crystal & theory & remark & Zr interstitial(cy) migration barrier along [001] [eV] \\
\hline
intergranular diffusion of Zr along the Σ5 (310)[001] symmetrical tilt boundary in fcc Cu & RPBE & the same calculation in r2SCAN missed its lab check; may depend on the cell's width & 1.73 \\